According to PBEsol, YCu2P2 (space group P-3m1) has a ΔE$_{f}$ of -0.78 eV per atom.
According to r2SCAN, ruthenium osmium boride (Ru$_{2}$Os$_{10}$B$_{15}$) (space group Cmcm) has an average volume per atom of 9.8 Å^3/atom.